Simulation summary

Compound & Symmetry & System & Method & Peak figure of merit with holes at 300 K for the calculated lattice \\
\hline
ordered HgGe$_{0.5}$Si$_{0.5}$P$_2$ & I$\bar{4}$, No. 82 & - & derived from AMSET without the carriers' screening of phonons (r²SCAN's bands fitted to HSE06's, with spin-orbit coupling), and from the phonons' Boltzmann equation (r²SCAN) & 0.131 \\
AgGaTe2 & I-42d & - & derived from AMSET without the carriers' screening of phonons (r²SCAN's bands fitted to HSE06's, with spin-orbit coupling), and from the phonons' Boltzmann equation (r²SCAN+rVV10) & 0.139 \\
ordered Mg$_2$Ge$_{0.5}$Si$_{0.5}$ & R$\bar{3}$m, No. 166 & - & derived from AMSET without the carriers' screening of phonons (r²SCAN's bands fitted to HSE06's, with spin-orbit coupling), and from the phonons' Boltzmann equation (r²SCAN+rVV10) & 0.109 \\
BeCdSn$_{2}$P$_{4}$ & I$\bar{4}$ & - & derived from AMSET without the carriers' screening of phonons (r²SCAN's bands fitted to HSE06's, with spin-orbit coupling), and from the phonons' Boltzmann equation (r²SCAN+rVV10) & 0.0266 \\
cubic Mg$_2$Ge & - & - & derived from AMSET without the carriers' screening of phonons (r²SCAN's bands fitted to HSE06's, with spin-orbit coupling), and from the phonons' Boltzmann equation (r²SCAN+rVV10) & 0.059 \\
Cu2MgSiTe4 & I-42m & - & derived from AMSET without the carriers' screening of phonons (r²SCAN's bands fitted to HSE06's, with spin-orbit coupling), and from the phonons' Boltzmann equation (r²SCAN) & 0.073 \\
BeCdSe$_2$ & I$\bar{4}$2d, No. 122 & temperature: 300 & derived from AMSET without the carriers' screening of phonons (r²SCAN's bands fitted to HSE06's, with spin-orbit coupling), and from the phonons' Boltzmann equation (r²SCAN+rVV10) & 0.0214 \\